compound & case & functional & remark & result \\
\hline
reaction Ti(HCl)CpNCl* → TiCpNCl* + HCl* on N/Ti-terminated TiN(100) & - & harmonic transition-state theory on rev-vdW-DF2 & this method missed its lab check on barriers; no saddle was found on the path; a reactant or product has no intact minimum & log10 of the forward rate constant in s⁻¹ at 200 °C 11.3; log10 of the forward rate constant in s⁻¹ at 300 °C 11.8; log10 of the forward rate constant in s⁻¹ at 400 °C 12.2 \\
HCOOH* → HCOO* + H* on Ru(0001) at a DMPD precoverage of 1.3 nm⁻² & 1.59 nm² cell, dmpd: 2,4-dimethylpentadienyl & harmonic transition-state theory on rev-vdW-DF2 & this method missed its lab check on clean surfaces' barriers & log10 of the forward rate constant in s⁻¹ at 200 °C 13.0; log10 of the forward rate constant in s⁻¹ at 300 °C 13.1; log10 of the forward rate constant in s⁻¹ at 400 °C 13.1; log10(k$_{rev}$/s⁻¹) at 300 °C, per site at unit coverages 2.7 \\
Mo((CH$_3$)$_3$CN)2(N(CH$_3$)$_2$)2* dissociating to Mo(CH$_3$C(CH$_2$)(CH$_3$)N)((CH$_3$)$_3$CN)(N(CH$_3$)$_2$)2* + H* on Mo(110) with θ(Al) = 14.3 nm⁻² & surface cell area 1.75 nm² & harmonic transition-state theory on optB88-vdW//rev-vdW-DF2 & the same calculation in rev-vdW-DF2 missed its lab check on clean surfaces' barriers; may be too fast, as any rise to the separated fragments isn't counted & log10 of the forward rate constant in s⁻¹ at 200 °C 0.5; log10 of the forward rate constant in s⁻¹ at 300 °C 2.6; log10 of the forward rate constant in s⁻¹ at 400 °C 4.1; log10 of the fraction of gas-phase collisions with the surface that lead to reaction at 300 °C -2.6 \\
the reaction cyclo[CCHCH(O)CHCH]* + O* → cyclo[CCCHCH(O)CH]* + OH* on Ir(100) & - & harmonic transition-state theory on RPBE//rev-vdW-DF2 & - & log10 of the forward rate constant in s⁻¹ at 200 °C, per site at unit coverages 0.5; log10 of the forward rate constant in s⁻¹ at 300 °C, per site at unit coverages 2.7; log10 of the forward rate constant in s⁻¹ at 400 °C, per site at unit coverages 4.2; log10(k$_{rev}$/s⁻¹) at 300 °C, per site at unit coverages 1.8 \\
the reaction SiH3N(CH3)2* → SiH2N(CH3)2* + H* on Si-terminated PtSi(011) (axes b < a < c) precovered with 17.7 Pt per nm² & 1.58 nm² cell & harmonic transition-state theory on rev-vdW-DF2 & this method missed its lab check on clean surfaces' barriers; an adsorbed state may be short-lived; it may split as it lands; the saddle has no imaginary mode on a rigid slab; may be too fast, as any rise to the separated fragments isn't counted & log10 of the forward rate constant in s⁻¹ at 200 °C 12.1; log10 of the forward rate constant in s⁻¹ at 300 °C 12.1; log10 of the forward rate constant in s⁻¹ at 400 °C 12.1 \\
the reaction SiH2Cl2* → SiH2Cl* + Cl* on Si-terminated TaSi2(10-12) precovered with 6.5 I per nm² & 1.53 nm² cell & harmonic transition-state theory on rev-vdW-DF2 & this method missed its lab check on clean surfaces' barriers; the surface itself rearranges; an adsorbed state may be short-lived; it may split as it lands; the layer rearranges into a higher form than its reference, and a lower one may exist; the search may have missed a lower arrangement of the layer & log10 of the forward rate constant in s⁻¹ at 200 °C -9.4; log10 of the forward rate constant in s⁻¹ at 300 °C -5.8; log10 of the forward rate constant in s⁻¹ at 400 °C -3.3 \\
the reaction cyclo[C(CH3)(NCH3)N(CH3)Si]* → SiC(CH3)(NCH3)2* on Ni(111) & - & harmonic transition-state theory on RPBE//rev-vdW-DF2 & a bond is so stretched that an adsorbate may be little more than its pieces; probably too high; only an estimate, as no saddle converged; further bonds break past the saddle & log10 of the forward rate constant in s⁻¹ at 200 °C -0.9; log10 of the forward rate constant in s⁻¹ at 300 °C 1.5; log10 of the forward rate constant in s⁻¹ at 400 °C 3.2 \\
Si$_2$Cl$_6$(ads) → SiCl$_2$SiCl$_3$(ads) + Cl(ads) on tetragonal MoSi$_2$(110) (Mo/Si termination) & - & harmonic transition-state theory on optB88-vdW//rev-vdW-DF2 & the same calculation in rev-vdW-DF2 missed its lab check on barriers; the barrier may be too low, as DFT didn't follow the whole path; it probably has a faster way to split & log10 of the forward rate constant in s⁻¹ at 200 °C 11.8; log10 of the forward rate constant in s⁻¹ at 300 °C 11.9; log10 of the forward rate constant in s⁻¹ at 400 °C 12.0; log10(k$_{rev}$/s⁻¹) at 300 °C, per site at unit coverages 3.2; log10 of the fraction of gas-phase collisions with the surface that lead to reaction at 300 °C 0.0 \\
reaction ZrI$_4$* + AlI$_2$* → AlI$_3$* + ZrI$_3$* on D0₂₃-structured ZrAl$_3$(110) with Al termination & - & harmonic transition-state theory on r2SCAN+rVV10//rev-vdW-DF2 & the same calculation in rev-vdW-DF2 missed its lab check on barriers; only an estimate, as no saddle converged; further bonds break past the saddle & log10 of the forward rate constant in s⁻¹ at 200 °C, per site at unit coverages 6.8; log10 of the forward rate constant in s⁻¹ at 300 °C, per site at unit coverages 7.8; log10 of the forward rate constant in s⁻¹ at 400 °C, per site at unit coverages 8.6; log10(k$_{rev}$/s⁻¹) at 300 °C, per site at unit coverages 10.9 \\
the reaction NH3* + F* → NH2* + HF* on Ni/Si-terminated NiSi(010) (axes b < a < c) & - & harmonic transition-state theory on r2SCAN+rVV10//rev-vdW-DF2 & the same calculation in rev-vdW-DF2 missed its lab check on barriers & log10 of the forward rate constant in s⁻¹ at 200 °C, per site at unit coverages -4.0; log10 of the forward rate constant in s⁻¹ at 300 °C, per site at unit coverages -0.6; log10 of the forward rate constant in s⁻¹ at 400 °C, per site at unit coverages 1.8; log10(k$_{rev}$/s⁻¹) at 300 °C, per site at unit coverages 12.6 \\
reaction Cu(P(CH3)3)(acac)* + H* → Cu(P(CH3)3)* + Hacac* on Al-terminated θ-CuAl2(001) precovered with 16.4 H per nm² & 1.83 nm² cell, Hacac: acetylacetone (enol), acac: acetylacetonate & harmonic transition-state theory on rev-vdW-DF2 & this method missed its lab check on clean surfaces' barriers; the surface itself rearranges; a bond is so stretched that an adsorbate may be little more than its pieces; the layer rearranges into a higher form than its reference, and a lower one may exist; an adsorbed state may be short-lived; it may split as it lands; the barrier may be far too high, as the path may not begin at the reactant's lowest pose; may include a further rebuilding of the surface; only an estimate, as no saddle converged; may be too fast, as any rise to the separated fragments isn't counted & log10 of the forward rate constant in s⁻¹ at 200 °C, per site at unit coverages -7.1; log10 of the forward rate constant in s⁻¹ at 300 °C, per site at unit coverages -3.4; log10 of the forward rate constant in s⁻¹ at 400 °C, per site at unit coverages -0.9 \\
Si$_3$H$_8$* → SiH$_3$SiH$_2$SiH$_2$* + H* on the Si-terminated tetragonal WSi$_2$(112) surface with 9.6 CO/nm² preadsorbed & surface cell area 1.24 nm² & harmonic transition-state theory on r2SCAN+rVV10//rev-vdW-DF2 & the same calculation in rev-vdW-DF2 missed its lab check on clean surfaces' barriers; the surface itself rearranges; the layer rearranges into a lower form than its reference; the layer has a lower arrangement that the search missed; counts from the reactant's rearranged layer; the top may be too high, as its layer is in a higher form than the reactant's; the search may have missed a lower arrangement of the layer; may include a further rebuilding of the surface; the layer is metastable; only an estimate, as no saddle converged & log10 of the forward rate constant in s⁻¹ at 200 °C -4.7; log10 of the forward rate constant in s⁻¹ at 300 °C -1.7; log10 of the forward rate constant in s⁻¹ at 400 °C 0.4 \\
surface reaction WO(C$_6$H$_6$)_ads → W(C$_6$H$_6$)_ads + O_ads on single-crystal W(110) & - & harmonic transition-state theory on rev-vdW-DF2 & this method missed its lab check on barriers; an adsorbate's ring lies on the surface, and has nearly left its metal; the barrier may be far too high, as the path may not begin at the reactant's lowest pose & log10 of the forward rate constant in s⁻¹ at 200 °C 1.9; log10 of the forward rate constant in s⁻¹ at 300 °C 3.9; log10 of the forward rate constant in s⁻¹ at 400 °C 5.3; log10(k$_{rev}$/s⁻¹) at 300 °C, per site at unit coverages 4.1 \\
Ti(CH$_3$)$_2$(ads) → Ti(CH$_2$)(CH$_3$)(ads) + H(ads) on C54-TiSi$_2$(131) (Si/Ti termination, a < b < c) & - & harmonic transition-state theory on RPBE//rev-vdW-DF2 & the barrier may be too low, as DFT didn't follow the whole path & log10 of the forward rate constant in s⁻¹ at 200 °C 2.7; log10 of the forward rate constant in s⁻¹ at 300 °C 4.5; log10 of the forward rate constant in s⁻¹ at 400 °C 5.7; log10(k$_{rev}$/s⁻¹) at 300 °C, per site at unit coverages 9.1 \\
reaction Rh(EtCp)* + H* → Rh* + EtCpH* on Rh(211) & EtCpH: 1-ethylcyclopentadiene & harmonic transition-state theory on rev-vdW-DF2 & this method missed its lab check on barriers; an adsorbate's ring lies on the surface, and has nearly left its metal; the saddle is only one stage's, and another may be higher; DFT didn't follow the whole path; the saddle is mainly another motion than the bond's breaking & log10 of the forward rate constant in s⁻¹ at 200 °C, per site at unit coverages -0.6; log10 of the forward rate constant in s⁻¹ at 300 °C, per site at unit coverages 1.6; log10 of the forward rate constant in s⁻¹ at 400 °C, per site at unit coverages 3.1 \\
conversion of NH$_3$* and Br* to NH$_2$* and HBr* on the Si-terminated (210) facet of HfSi (unit cell with b < c < a) & - & harmonic transition-state theory on optB88-vdW//rev-vdW-DF2 & the same calculation in rev-vdW-DF2 missed its lab check on barriers; a lower path, on which other bonds change too, may exist & log10 of the forward rate constant in s⁻¹ at 200 °C, per site at unit coverages -9.1; log10 of the forward rate constant in s⁻¹ at 300 °C, per site at unit coverages -5.4; log10 of the forward rate constant in s⁻¹ at 400 °C, per site at unit coverages -2.7; log10(k$_{rev}$/s⁻¹) at 300 °C, per site at unit coverages 9.4 \\
reaction Ru(C6H6)(chd)* → Ru(C6H6)* + chd* on Al-terminated RuAl(100) precovered with 4.3 C2H5 per nm² & 1.61 nm² cell, chd: 1,3-cyclohexadiene & harmonic transition-state theory on optB88-vdW//rev-vdW-DF2 & the same calculation in rev-vdW-DF2 missed its lab check on clean surfaces' barriers; only an estimate, as no saddle converged; may be too fast, as any rise to the separated fragments isn't counted & log10 of the forward rate constant in s⁻¹ at 200 °C -43.3; log10 of the forward rate constant in s⁻¹ at 300 °C -33.8; log10 of the forward rate constant in s⁻¹ at 400 °C -27.2; log10 of the reactive sticking probability at 300 °C, assuming no blocking by the layer -45.3 \\
elementary step Si$_2$Cl$_6$* → SiCl$_2$SiCl$_3$* + Cl* on CoSi(100) (Co/Si termination, CH$_2$CHCH$_2$ precoverage 2.6 nm⁻²) & surface cell area 1.17 nm² & harmonic transition-state theory on RPBE//rev-vdW-DF2 & it may split as it lands; may be too fast, as any rise to the separated fragments isn't counted; the reactant is unbound in this method, so this means little & log10 of the forward rate constant in s⁻¹ at 200 °C 11.3; log10 of the forward rate constant in s⁻¹ at 300 °C 11.5; log10 of the forward rate constant in s⁻¹ at 400 °C 11.7 \\
surface reaction CHOH* → HCO* + H* over η2-CuAl(001) (Al/Cu termination, b < c < a setting) & - & harmonic transition-state theory on optB88-vdW//rev-vdW-DF2 & the same calculation in rev-vdW-DF2 missed its lab check on barriers & log10 of the forward rate constant in s⁻¹ at 200 °C 7.8; log10 of the forward rate constant in s⁻¹ at 300 °C 8.7; log10 of the forward rate constant in s⁻¹ at 400 °C 9.3; log10(k$_{rev}$/s⁻¹) at 300 °C, per site at unit coverages 1.7 \\
reaction SiH3Cl* → SiH3* + Cl* on Si-terminated IrSi(011) (axes b < a < c) precovered with 4.4 PF3 per nm² & surface cell area 1.57 nm² & harmonic transition-state theory on rev-vdW-DF2 & this method missed its lab check on clean surfaces' barriers; only an estimate, as no saddle converged & log10 of the forward rate constant in s⁻¹ at 200 °C 4.7; log10 of the forward rate constant in s⁻¹ at 300 °C 5.6; log10 of the forward rate constant in s⁻¹ at 400 °C 6.2; log10 of the reactive sticking probability at 300 °C, assuming no blocking by the layer -7.5 \\
reaction TaBr* → Ta* + Br* on Al-terminated Al$_3$Ta(110) precovered with 2.9 I per nm² & surface cell area 1.4 nm² & harmonic transition-state theory on RPBE//rev-vdW-DF2 & an adsorbed state may be short-lived & log10 of the forward rate constant in s⁻¹ at 200 °C 9.8; log10 of the forward rate constant in s⁻¹ at 300 °C 10.3; log10 of the forward rate constant in s⁻¹ at 400 °C 10.6; log10(k$_{rev}$/s⁻¹) at 300 °C, per site at unit coverages 10.7 \\
surface reaction Al(CH$_3$)F$_2$_ads → Al(CH$_3$)F_ads + F_ads on single-crystal Pt(111) & - & harmonic transition-state theory on r2SCAN+rVV10//rev-vdW-DF2 & the same calculation in rev-vdW-DF2 missed its lab check on barriers; a bond is so stretched that an adsorbate may be little more than its pieces & log10 of the forward rate constant in s⁻¹ at 200 °C -2.2; log10 of the forward rate constant in s⁻¹ at 300 °C 0.5; log10 of the forward rate constant in s⁻¹ at 400 °C 2.4; log10(k$_{rev}$/s⁻¹) at 300 °C, per site at unit coverages 13.1 \\
CH$_3$OH* → CH$_3$O* + H* on the Al-terminated NiAl(100) surface & - & harmonic transition-state theory on optB88-vdW//rev-vdW-DF2 & the same calculation in rev-vdW-DF2 missed its lab check on barriers & log10 of the forward rate constant in s⁻¹ at 200 °C 12.2; log10 of the forward rate constant in s⁻¹ at 300 °C 12.4; log10 of the forward rate constant in s⁻¹ at 400 °C 12.5; log10(k$_{rev}$/s⁻¹) at 300 °C, per site at unit coverages -2.6; log10 of the fraction of gas-phase collisions with the surface that lead to reaction at 300 °C 0.0 \\
loss of one H atom from adsorbed Hf(NH$_3$)Br$_2$ to the Hf/N-terminated HfN(100) surface, leaving Hf(NH$_2$)Br$_2$* and H* & - & harmonic transition-state theory on optB88-vdW//rev-vdW-DF2 & the same calculation in rev-vdW-DF2 missed its lab check on barriers; the barrier may be too low, as DFT didn't follow the whole path & log10 of the forward rate constant in s⁻¹ at 200 °C 7.1; log10 of the forward rate constant in s⁻¹ at 300 °C 8.0; log10 of the forward rate constant in s⁻¹ at 400 °C 8.6; log10(k$_{rev}$/s⁻¹) at 300 °C, per site at unit coverages -2.7 \\